Task: estimate the r2SCAN+rVV10 result for Cl-adsorbed InP(110) (θ = 1.4 Cl/nm², initially adsorbate-free surface) (1.47 nm² slab cell) (remark: from a provisional projection).
Answer: mean ICOHP of the intact back bonds to In before the modification (surface P bonded to 1 Cl of the added atoms) -4.80 eV and mean ICOHP of the intact back bonds to In after the modification (surface P bonded to 1 Cl of the added atoms) -4.10 eV